Task: estimate the r²SCAN+rVV10 result for Sn₄AlSe₆ in P1, no. 1.
Answer: per-atom electron population of the occupied Al(3p) states 1.7, per-atom electron population of the occupied Sn(5s) states 1.8, centre of gravity of the occupied Sn 5s states with respect to the top of the valence band -6.23 eV, per-atom electron population of the occupied Sn(5p) states 1.8, per-atom electron population of the occupied Se(4p) states 4.5 and centre of gravity of the occupied Se 4p states with respect to the top of the valence band -3.06 eV

Q: What does DFT (r2SCAN) give for IrRuInBa₃O₉ in P6₃mc, no. 186?
A: The bulk modulus divided by modulus of rigidity is 2.91, the speed of sound (longitudinal) is 4.96 km/s, the transverse elastic wave velocity v_t is 2.41 km/s, the mean sound velocity v_m is 2.70 km/s, the Debye temperature (Θ_D) is 333 K and the κ_min is 0.93 W/(m·K).

Q: What does r²SCAN+rVV10 give for Rb4PrHo3Se8 in R-3m?
A: The valence-band separation E_v1 − E_v2 is 0.00 eV.

Q: What does r²SCAN+rVV10 give for SrY2Te4 in Cmcm?
A: The ΔE_f is -1.78 eV atom⁻¹.

Task: estimate the DFT (r2SCAN) result for Ag₆YCa in Pm-3, no. 200.
Answer: real part of the relative permittivity at 633 nm -5.0 and dielectric loss factor ε″ at 633 nm wavelength 29

Q: What does r²SCAN shifted to the HSE06 gap give for PdZnF₄ in C2/c, no. 15?
A: The absorption threshold for vertical transitions at α = 1 μm⁻¹ is 3.88 eV, the calculated absorption threshold measured from the band-gap energy is 0.03 eV, the absorption threshold for vertical transitions at α = 10 μm⁻¹ is 4.20 eV, the coefficient of direct absorption for 589 nm light is 0.00 per μm and the theoretical maximum power conversion efficiency of a 0.5 μm thick solar cell from direct absorption is 0.1 %.

Q: What does DFT (r2SCAN) give for Au₃La₄O₄Cl in Amm2, no. 38?
A: The nearest-neighbour bond length d(La–O) is 2.37 Å, the closest Au–Au contact distance is 3.03 Å and the nearest-neighbour bond length d(La–Cl) is 3.29 Å.

Task: estimate the DFT (r2SCAN) result for PdZr₂Sc in I4/mmm, no. 139.
Answer: per-atom electron population of the occupied Sc(3d) states 1.7, centre of gravity of the occupied Sc 3d states with respect to the Fermi energy -1.65 eV, per-atom electron population of the occupied Zr(4d) states 3.2, centre of gravity of the occupied Zr 4d states with respect to the Fermi energy -1.33 eV, per-atom electron population of the occupied Pd(4d) states 9.2 and centre of gravity of the occupied Pd 4d states with respect to the Fermi energy -3.75 eV

Task: estimate the r²SCAN shifted to the HSE06 gap result for Zn₃P₂S₈ in P-4n2, no. 118.
Answer: absorption threshold for vertical transitions at α = 1 μm⁻¹ 3.90 eV, calculated absorption threshold measured from the band-gap energy 0.44 eV, absorption threshold for vertical transitions at α = 10 μm⁻¹ 4.58 eV, coefficient of direct absorption for 589 nm light 0.00 per μm and theoretical maximum power conversion efficiency of a 0.5 μm thick solar cell from direct absorption 0.1 %

Q: What does r²SCAN+rVV10 give for CaLa6Te8 in Fm-3m?
A: The C11 is 130 GPa, the C12 is 12.3 GPa and the C44 is 14.1 GPa.

Q: What does DFT (r2SCAN) give for Ni8Pt6Al in P-1?
A: The total DOS at the Fermi energy calculated with SOC is 0.99 per eV per atom and the atomisation energy per atom including spin-orbit effects is 4.94 eV atom⁻¹.

Q: What does r²SCAN+rVV10 give for BiSb₃Te₆ in Cm, no. 8?
A: The principal component of the electric field gradient at the bismuth site is 5.22 ×10²¹ V/m², the asymmetry parameter of the electric field gradient at Bi is 0.34, the unsigned quadrupole coupling constant (QCC) of Bi is 53.2 MHz and the Bi NQR frequency ν_NQR (highest line) is 8.78 MHz.